| Formula | Space group | Theory | Formation energy [eV atom⁻¹] |
|---|---|---|---|
| CsZn2GaSe4 | I222, no. 23 | PBEsol | -0.63 |
| MgCd3Te4 | Amm2 | WC | -0.44 |